Relaxed structures from a DFT study of Ni on Ga's site at the As core of the Lomer edge dislocation in GaAs (F-43m)

They can include metastable forms and reference structures, such as a clean host or a free molecule. Learned potentials proposed many of the starting structures, and made any amorphous part.

The defect in the dipole's cell (As280Ga279Ni, net moment 1 μB), relaxed in r2SCAN:
560
Lattice="19.9079 -20.1493 -2.0116 19.9108 20.1493 1.9971 0 0 16.0337" pbc="T T T"
Ga 19.943 -18.001 -0.008
As 22.041 -16.566 -0.009
As 18.067 -16.509 -0.01
Ga 20.44 -12.251 -0.008
Ga 24.433 -12.285 -0.01
Ga 16.543 -12.14 -0.005
Ga 12.607 -12.04 0.04
As 26.512 -10.884 -0.01
As 18.532 -10.754 -0.007
As 22.454 -10.813 -0.009
As 10.615 -10.691 -0.002
As 14.612 -10.709 0.005
Ga 8.629 -6.681 0.002
Ga 12.598 -6.681 -0.002
Ga 16.499 -6.571 -0.004
Ga 20.374 -6.476 -0.008
Ga 24.384 -6.465 -0.008
Ga 28.472 -6.375 -0.01
Ga 32.58 -6.375 -0.011
As 10.614 -5.367 -0.002
As 6.723 -5.229 -0.001
As 14.505 -5.229 -0.004
As 18.357 -5.041 -0.006
As 22.323 -5.026 -0.008
As 26.361 -4.97 -0.007
As 34.69 -4.971 -0.009
As 30.526 -4.85 -0.008
Ga 9.396 -1.243 -0.004
Ga 11.83 -1.243 -0.002
Ga 5.548 -0.825 -0.001
Ga 15.678 -0.825 -0.006
Ga 1.535 -0.743 0
Ga 19.695 -0.743 -0.007
Ga 23.736 -0.694 -0.009
Ga 37.316 -0.694 -0.014
Ga 27.832 -0.607 -0.01
Ga 33.221 -0.608 -0.013
As 19.549 -19.402 1.996
Ga 18.276 -15.095 1.996
Ga 22.253 -15.142 1.995
As 20.321 -13.675 1.995
As 24.345 -13.739 1.994
As 16.463 -13.514 1.997
Ga 10.614 -9.351 2
Ga 18.534 -9.362 1.997
Ga 22.459 -9.367 1.995
Ga 26.503 -9.393 1.994
Ga 14.622 -9.349 1.997
As 8.608 -8.026 2.002
As 12.622 -8.026 1.998
As 16.574 -7.944 1.997
As 20.474 -7.9 1.996
As 24.467 -7.928 1.995
As 28.513 -7.874 1.994
Ga 10.612 -4.034 2
Ga 6.84 -3.867 2.002
Ga 14.387 -3.867 1.999
Ga 18.163 -3.627 1.996
Ga 22.138 -3.593 1.996
Ga 26.233 -3.508 1.996
Ga 34.82 -3.508 1.995
Ga 30.527 -3.348 1.994
As 8.787 -2.517 2
As 12.439 -2.518 2.002
As 5.116 -2.217 2.003
As 16.112 -2.217 1.998
As 20.051 -2.149 1.997
As 24.064 -2.112 1.996
As 36.986 -2.113 1.991
As 28.231 -2.005 1.999
As 32.821 -2.006 1.997
Ga 8.181 1.907 2.001
Ga 13.046 1.907 2
Ga 4.051 2.097 2.003
Ga 17.18 2.096 1.998
Ga 21.198 2.148 1.997
Ga 25.147 2.216 1.994
Ga 35.908 2.216 1.988
Ga 28.828 2.747 1.981
Ga 32.228 2.748 1.98
As 10.615 3.104 2.001
As 6.239 3.464 2.001
As 14.992 3.462 2
As 19.1 3.581 1.999
As 23.076 3.638 1.996
As 26.776 3.951 1.997
As 34.281 3.951 1.995
As 30.528 4.384 1.97
Ga 8.601 7.718 2.001
Ga 12.633 7.717 2
Ga 16.709 7.863 2
Ga 20.702 7.896 1.999
Ga 24.598 8.01 1.998
Ga 28.531 8.111 2.039
As 10.617 9.242 2.001
As 14.629 9.264 2
As 18.687 9.333 2
As 22.609 9.394 1.997
As 26.528 9.443 2.006
Ga 24.64 13.578 1.999
Ga 16.759 13.683 2.001
Ga 20.768 13.672 1.998
As 18.819 15.123 1.999
As 22.783 15.107 1.998
Ga 19.944 -18.001 4.001
As 22.041 -16.566 3.999
As 18.067 -16.51 4.001
Ga 20.44 -12.251 3.999
Ga 24.433 -12.285 3.998
Ga 16.543 -12.14 3.999
Ga 12.608 -12.039 3.957
As 26.512 -10.885 3.998
As 18.532 -10.754 4.001
As 22.454 -10.813 3.998
As 10.615 -10.691 4.002
As 14.613 -10.708 3.99
Ga 8.629 -6.681 4.002
Ga 12.598 -6.681 3.998
Ga 16.5 -6.571 3.999
Ga 20.374 -6.476 3.999
Ga 24.385 -6.465 3.998
Ga 28.473 -6.373 3.997
Ga 32.579 -6.374 3.997
As 10.615 -5.367 4.003
As 6.723 -5.229 4.005
As 14.506 -5.23 4.002
As 18.357 -5.041 3.999
As 22.323 -5.026 3.999
As 26.362 -4.969 3.998
As 34.689 -4.97 3.996
As 30.526 -4.847 3.997
Ga 9.395 -1.243 4.004
Ga 11.83 -1.243 4.006
Ga 5.548 -0.825 4.007
Ga 15.678 -0.825 4.002
Ga 1.534 -0.742 4.008
Ga 19.696 -0.742 4
Ga 23.739 -0.69 3.999
Ga 37.313 -0.69 3.994
Ga 27.844 -0.579 3.998
Ga 33.21 -0.58 3.996
As 7.747 0.524 4.005
As 13.481 0.523 4.005
As 3.673 0.693 4.007
As 17.556 0.692 4.002
As 21.591 0.746 4.001
As 25.63 0.828 4
As 35.423 0.828 3.994
As 29.289 1.399 3.996
As 31.769 1.402 3.996
Ga 10.616 4.631 4.005
Ga 6.402 4.908 4.006
Ga 14.831 4.906 4.004
Ga 18.889 5.006 4.003
Ga 22.867 5.053 4.002
Ga 26.723 5.342 3.997
Ga 34.334 5.34 3.996
Ni 30.527 5.382 3.997
As 8.581 6.211 4.005
As 12.652 6.21 4.005
As 16.796 6.407 4.004
As 20.822 6.472 4.003
As 24.681 6.635 4
As 28.674 6.725 3.998
As 32.384 6.721 3.996
Ga 10.618 10.748 4.005
Ga 14.64 10.756 4.004
Ga 18.684 10.78 4.004
Ga 22.607 10.787 4.001
Ga 26.517 10.801 4
As 16.675 12.22 4.004
As 20.667 12.248 4.002
As 24.566 12.206 4
As 12.63 12.275 4.005
Ga 22.976 16.521 4.001
Ga 19.004 16.556 4.003
As 21.089 18 4.001
As 19.551 -19.404 6.005
Ga 18.288 -15.093 6.004
Ga 22.257 -15.142 6.003
As 20.329 -13.673 6.004
As 24.347 -13.739 6.003
As 16.475 -13.514 6.007
Ga 14.62 -9.351 5.99
Ga 18.535 -9.362 6.004
Ga 22.459 -9.367 6.002
Ga 26.503 -9.393 6.002
Ga 10.615 -9.344 5.998
As 8.608 -8.022 6.006
As 12.623 -8.023 6.002
As 16.573 -7.945 5.998
As 20.474 -7.899 6.003
As 24.467 -7.927 6.001
As 28.513 -7.874 6.001
Ga 10.612 -4.035 6.006
Ga 6.839 -3.868 6.008
Ga 14.387 -3.868 6.005
Ga 18.163 -3.628 6.003
Ga 22.138 -3.593 6.002
Ga 26.233 -3.508 5.999
Ga 34.82 -3.509 5.997
Ga 30.527 -3.348 6
As 8.787 -2.518 6.008
As 12.44 -2.519 6.011
As 5.115 -2.218 6.01
As 16.112 -2.217 6.006
As 20.052 -2.149 6.004
As 24.064 -2.112 6.002
As 36.986 -2.113 5.998
As 28.231 -2.005 5.997
As 32.821 -2.006 5.995
Ga 8.181 1.906 6.01
Ga 13.046 1.906 6.009
Ga 4.051 2.096 6.012
Ga 17.18 2.095 6.006
Ga 21.198 2.147 6.005
Ga 25.147 2.216 6.005
Ga 35.909 2.216 6
Ga 28.829 2.748 6.01
Ga 32.229 2.747 6.013
As 10.615 3.103 6.009
As 6.239 3.464 6.01
As 14.992 3.461 6.009
As 19.1 3.58 6.008
As 23.077 3.637 6.007
As 26.776 3.951 5.998
As 34.281 3.95 5.997
As 30.531 4.384 6.024
Ga 8.601 7.718 6.009
Ga 12.633 7.717 6.008
Ga 16.709 7.863 6.008
Ga 20.703 7.896 6.006
Ga 24.599 8.01 6.002
Ga 28.531 8.111 5.956
As 10.617 9.242 6.009
As 14.63 9.264 6.008
As 18.687 9.333 6.007
As 22.609 9.394 6.005
As 26.529 9.443 5.994
Ga 24.64 13.578 6.002
Ga 16.759 13.683 6.007
Ga 20.768 13.672 6.006
As 18.819 15.123 6.006
As 22.783 15.107 6.004
Ga 19.946 -18.003 8.009
As 22.043 -16.566 8.008
As 18.071 -16.51 8.008
Ga 24.434 -12.284 8.007
Ga 20.443 -12.249 8.008
Ga 16.549 -12.139 8.009
Ga 12.637 -11.97 8.011
As 26.513 -10.884 8.006
As 18.536 -10.752 8.009
As 22.457 -10.812 8.007
As 10.616 -10.669 8.013
As 14.643 -10.67 8.011
Ga 8.628 -6.68 8.01
Ga 12.599 -6.68 8.006
Ga 16.5 -6.572 8.003
Ga 20.375 -6.476 8.007
Ga 24.385 -6.465 8.005
Ga 28.472 -6.375 8.005
Ga 32.58 -6.375 8.004
As 10.615 -5.368 8.011
As 6.722 -5.229 8.012
As 14.507 -5.229 8.009
As 18.357 -5.042 8.006
As 22.323 -5.025 8.007
As 26.362 -4.97 8.002
As 34.69 -4.971 8.001
As 30.526 -4.85 8.002
Ga 9.395 -1.245 8.013
Ga 11.83 -1.246 8.015
Ga 5.549 -0.827 8.015
Ga 15.677 -0.826 8.01
Ga 1.535 -0.744 8.016
Ga 19.694 -0.745 8.009
Ga 23.736 -0.695 8.007
Ga 37.316 -0.694 8.003
Ga 27.832 -0.606 8.005
Ga 33.221 -0.608 8.004
As 7.747 0.523 8.014
As 13.48 0.522 8.014
As 3.674 0.692 8.016
As 17.555 0.691 8.011
As 21.589 0.744 8.009
As 25.628 0.821 8.008
As 35.425 0.822 8.002
As 29.286 1.362 7.999
As 31.771 1.362 8
Ga 10.616 4.631 8.013
Ga 6.403 4.908 8.014
Ga 14.829 4.906 8.013
Ga 18.884 5.005 8.011
Ga 22.855 5.055 8.009
Ga 26.689 5.315 8.005
Ga 34.366 5.316 8.002
As 8.582 6.212 8.013
As 12.651 6.211 8.013
As 16.793 6.408 8.012
As 20.813 6.474 8.011
As 24.668 6.634 8.009
As 28.524 6.848 8.012
As 32.53 6.848 8.011
Ga 10.618 10.748 8.013
Ga 14.64 10.756 8.012
Ga 18.684 10.78 8.011
Ga 22.607 10.787 8.008
Ga 26.521 10.8 7.994
As 16.675 12.22 8.011
As 20.667 12.248 8.01
As 24.567 12.205 8.002
As 12.63 12.275 8.012
Ga 22.975 16.521 8.008
Ga 19.004 16.556 8.01
As 21.089 18 8.008
Ga 30.527 5.572 8.058
As 19.552 -19.405 10.013
Ga 18.29 -15.094 10.013
Ga 22.258 -15.142 10.012
As 20.329 -13.672 10.012
As 24.348 -13.739 10.011
As 16.476 -13.514 10.014
Ga 18.538 -9.36 10.013
Ga 22.461 -9.366 10.011
Ga 26.504 -9.393 10.01
Ga 10.615 -9.329 10.016
Ga 14.635 -9.326 10.014
As 8.605 -8.014 10.019
As 12.627 -8.015 10.015
As 16.586 -7.929 10.014
As 20.477 -7.898 10.012
As 24.469 -7.926 10.01
As 28.513 -7.874 10.009
Ga 10.612 -4.038 10.017
Ga 6.839 -3.871 10.019
Ga 14.387 -3.872 10.015
Ga 18.16 -3.633 10.013
Ga 22.136 -3.595 10.012
Ga 26.227 -3.517 10.008
Ga 34.825 -3.518 10.007
Ga 30.527 -3.359 10.009
As 8.787 -2.521 10.016
As 12.44 -2.522 10.019
As 5.116 -2.219 10.019
As 16.111 -2.219 10.015
As 20.049 -2.152 10.014
As 24.063 -2.116 10.011
As 36.988 -2.116 10.007
As 28.227 -2.02 10.007
As 32.825 -2.022 10.006
Ga 8.182 1.906 10.018
Ga 13.046 1.906 10.017
Ga 4.052 2.096 10.02
Ga 17.178 2.095 10.015
Ga 21.195 2.145 10.013
Ga 25.136 2.209 10.012
Ga 35.918 2.21 10.006
Ga 28.793 2.68 10.012
Ga 32.262 2.682 10.012
As 10.615 3.103 10.017
As 6.24 3.464 10.018
As 14.991 3.462 10.017
As 19.097 3.581 10.016
As 23.071 3.637 10.014
As 26.774 3.938 10.01
As 34.281 3.94 10.007
As 30.527 4.273 10.041
Ga 8.601 7.718 10.017
Ga 12.633 7.717 10.017
Ga 16.707 7.863 10.016
Ga 20.699 7.898 10.015
Ga 24.594 8.009 10.012
Ga 28.505 8.179 10.01
As 10.617 9.242 10.017
As 14.629 9.264 10.016
As 18.685 9.335 10.016
As 22.606 9.396 10.014
As 26.499 9.479 10.013
Ga 24.64 13.578 10.006
Ga 16.759 13.683 10.014
Ga 20.767 13.672 10.014
As 18.819 15.123 10.014
As 22.783 15.107 10.01
Ga 19.946 -18.003 12.017
As 22.043 -16.566 12.016
As 18.071 -16.51 12.017
Ga 24.434 -12.284 12.015
Ga 20.443 -12.249 12.017
Ga 16.549 -12.139 12.018
Ga 12.637 -11.97 12.02
As 26.513 -10.884 12.015
As 18.536 -10.752 12.017
As 22.457 -10.811 12.015
As 10.616 -10.669 12.02
As 14.643 -10.67 12.017
Ga 8.628 -6.68 12.027
Ga 12.599 -6.68 12.023
Ga 16.5 -6.572 12.025
Ga 20.374 -6.476 12.017
Ga 24.384 -6.467 12.015
Ga 28.471 -6.377 12.014
Ga 32.581 -6.377 12.014
As 10.615 -5.368 12.024
As 6.722 -5.229 12.025
As 14.507 -5.229 12.023
As 18.357 -5.042 12.021
As 22.322 -5.026 12.016
As 26.36 -4.972 12.014
As 34.691 -4.973 12.013
As 30.526 -4.854 12.014
Ga 9.395 -1.245 12.021
Ga 11.83 -1.246 12.022
Ga 5.549 -0.827 12.024
Ga 15.677 -0.826 12.019
Ga 1.536 -0.745 12.024
Ga 19.694 -0.745 12.017
Ga 23.734 -0.697 12.016
Ga 37.317 -0.696 12.011
Ga 27.825 -0.624 12.014
Ga 33.228 -0.624 12.013
As 7.747 0.523 12.022
As 13.48 0.522 12.021
As 3.675 0.691 12.024
As 17.555 0.69 12.019
As 21.588 0.744 12.017
As 25.628 0.819 12.016
As 35.425 0.82 12.011
As 29.283 1.339 12.013
As 31.773 1.341 12.013
Ga 10.616 4.631 12.022
Ga 6.403 4.908 12.022
Ga 14.828 4.907 12.021
Ga 18.883 5.006 12.019
Ga 22.853 5.054 12.018
Ga 26.684 5.308 12.015
Ga 34.37 5.309 12.012
Ga 30.527 5.592 12.013
As 8.582 6.212 12.022
As 12.65 6.211 12.021
As 16.793 6.408 12.021
As 20.813 6.475 12.019
As 24.667 6.633 12.016
As 28.515 6.848 12.015
As 32.538 6.848 12.012
Ga 10.618 10.748 12.021
Ga 14.639 10.756 12.02
Ga 18.682 10.781 12.02
Ga 22.604 10.789 12.017
Ga 26.506 10.823 12.016
As 16.674 12.221 12.019
As 20.664 12.25 12.018
As 24.555 12.22 12.017
As 12.629 12.275 12.02
Ga 22.978 16.517 12.018
Ga 19.006 16.554 12.019
As 21.091 17.997 12.017
As 19.55 -19.403 14.022
Ga 18.288 -15.093 14.021
Ga 22.257 -15.142 14.02
As 20.329 -13.673 14.02
As 24.347 -13.739 14.019
As 16.475 -13.514 14.021
Ga 14.619 -9.351 14.037
Ga 18.535 -9.362 14.023
Ga 22.459 -9.367 14.021
Ga 26.503 -9.393 14.02
Ga 10.614 -9.343 14.034
As 8.608 -8.022 14.031
As 12.623 -8.022 14.028
As 16.573 -7.945 14.03
As 20.474 -7.899 14.021
As 24.467 -7.927 14.02
As 28.513 -7.874 14.02
Ga 10.612 -4.035 14.028
Ga 6.84 -3.868 14.03
Ga 14.387 -3.868 14.026
Ga 18.163 -3.628 14.023
Ga 22.136 -3.595 14.021
Ga 26.227 -3.517 14.021
Ga 34.825 -3.518 14.019
Ga 30.527 -3.359 14.018
As 8.787 -2.518 14.025
As 12.44 -2.519 14.028
As 5.116 -2.218 14.029
As 16.111 -2.217 14.024
As 20.051 -2.149 14.023
As 24.063 -2.115 14.021
As 36.988 -2.116 14.016
As 28.227 -2.021 14.022
As 32.825 -2.021 14.02
Ga 8.182 1.906 14.026
Ga 13.046 1.906 14.025
Ga 4.052 2.096 14.028
Ga 17.178 2.095 14.023
Ga 21.195 2.146 14.021
Ga 25.136 2.209 14.021
Ga 35.918 2.21 14.015
Ga 28.793 2.68 14.014
Ga 32.262 2.682 14.014
As 10.615 3.103 14.026
As 6.24 3.464 14.026
As 14.99 3.462 14.025
As 19.097 3.581 14.024
As 23.071 3.638 14.022
As 26.773 3.938 14.02
As 34.281 3.94 14.017
As 30.526 4.272 13.985
Ga 8.601 7.718 14.026
Ga 12.633 7.717 14.025
Ga 16.707 7.863 14.025
Ga 20.699 7.898 14.023
Ga 24.594 8.01 14.021
Ga 28.505 8.179 14.019
As 10.617 9.243 14.026
As 14.629 9.264 14.025
As 18.685 9.335 14.024
As 22.606 9.396 14.021
As 26.499 9.479 14.02
Ga 24.64 13.578 14.028
Ga 16.76 13.681 14.025
Ga 20.767 13.672 14.024
As 18.819 15.122 14.023
As 22.783 15.107 14.025
As 7.747 0.524 16.031
As 13.481 0.524 16.03
As 3.674 0.693 16.033
As 17.556 0.692 16.028
As 21.59 0.745 16.026
As 25.628 0.821 16.025
As 35.425 0.822 16.019
As 29.286 1.361 16.027
As 31.771 1.362 16.026
Ga 10.616 4.631 16.03
Ga 6.403 4.908 16.031
Ga 14.829 4.907 16.029
Ga 18.884 5.006 16.028
Ga 22.855 5.055 16.027
Ga 26.689 5.315 16.024
Ga 34.366 5.316 16.022
Ga 30.526 5.571 15.969
As 8.582 6.212 16.03
As 12.65 6.211 16.03
As 16.793 6.408 16.029
As 20.813 6.474 16.027
As 24.668 6.634 16.024
As 28.524 6.848 16.017
As 32.53 6.847 16.014
Ga 10.618 10.748 16.03
Ga 14.64 10.755 16.03
Ga 18.684 10.781 16.029
Ga 22.607 10.787 16.027
Ga 26.52 10.8 16.039
As 16.675 12.221 16.03
As 20.667 12.248 16.028
As 24.567 12.205 16.032
As 12.63 12.275 16.03
Ga 22.976 16.521 16.028
Ga 19.006 16.554 16.028
As 21.09 18 16.027
